ωB97X-D3(BJ) gives gaseous GaH2(NMe2)⁻ (doublet, anion of: (dimethylamido)dihydridogallium) (remark: the ion is at best metastable) a Ga–H interatomic distance (central atom to ligand) of 1.617 angstrom, a distance between Ga and N of 1.930 angstrom, a hydrogen–gallium–hydrogen angle of 116 ° and a θ(H–Ga–N) of 107 °. ωB97X-D3(BJ) predicts that gaseous GaH3(CO) (name: carbonyltrihydridogallium) has a Ga–H interatomic distance (central atom to ligand) of 1.568 angstrom, a distance between Ga and C of 2.309 angstrom, a minimum C-Ga-H angle of 94 °, a max. bond angle C-Ga-H of 95 ° and a hydrogen–gallium–hydrogen angle of 119 °. ωB97X-D3(BJ) predicts that gaseous GaH2(OMe) (name: dihydrido(methoxo)gallium) has a Ga–H interatomic distance (central atom to ligand) of 1.561 angstrom, a distance between Ga and O of 1.782 angstrom, a hydrogen–gallium–hydrogen angle of 129 °, a minimum H-Ga-O angle of 115 ° and a max. bond angle H-Ga-O of 116 °. PBE0-D3(BJ) gives gaseous GaH a Ga-H bond length (central atom to ligand) of 1.674 angstrom, a central Ga atomic charge from intrinsic atomic orbitals of 0.20 e and a central-atom Ga charge from Bader charge analysis of 0.51 e. ωB97X-D3(BJ) predicts that gaseous GaHEt2⁻ (doublet, anion of: diethylhydridogallium) (remark: the ion is at best metastable) has a Ga–H interatomic distance (central atom to ligand) of 1.632 angstrom, a Ga–C interatomic distance (central atom to ligand) of 2.039 angstrom, a carbon–gallium–carbon angle of 110 °, a minimum C-Ga-H angle of 110 ° and a max. bond angle C-Ga-H of 112 °. ωB97X-D3(BJ) gives the gas-phase ligand-exchange reaction Ga(C2H5)3 + BH3 → GaH(C2H5)2 + BH2CH2CH3 a Ga–H internuclear separation for the new bond in the first-listed product of 1.58 angstrom, a BO_Mayer(Ga–H) of the new bond in product 1 of 0.95, a Hirshfeld partial charge on the Ga atom of the first product of 0.46 e, a new B–C bond length in the second product of 1.56 angstrom, a Mayer bond index for the B-C bond formed in the second product of 1.10 and a Hirshfeld charge at the B center of the second product of 0.17 e. PBE0-D3(BJ) predicts that gaseous GaH2(nPr) has a Ga-H bond length (central atom to ligand) of 1.560 angstrom, a Ga-C bond length (central atom to ligand) of 1.964 angstrom, a central Ga atomic charge from intrinsic atomic orbitals of 0.59 e and a central-atom Ga charge from Bader charge analysis of 1.21 e. ωB97X-D3(BJ) predicts that gaseous GaH2(OiPr) (name: dihydrido(isopropoxo)gallium) has a Ga–H interatomic distance (central atom to ligand) of 1.564 angstrom, a distance between Ga and O of 1.781 angstrom, a hydrogen–gallium–hydrogen angle of 129 °, a minimum H-Ga-O angle of 115 ° and a max. bond angle H-Ga-O of 116 °. ωB97X-D3(BJ) gives gaseous GaH3(AsH3) (name: (arsine)trihydridogallium) a Ga–H interatomic distance (central atom to ligand) of 1.573 angstrom, a distance between Ga and As of 2.606 angstrom, a θ(As–Ga–H) of 97 ° and a hydrogen–gallium–hydrogen angle of 119 °.